According to r2SCAN, HfCoGe (space group P-62c) has a DOS within ~0.4 eV of E_F of 0.419 states/eV per atom.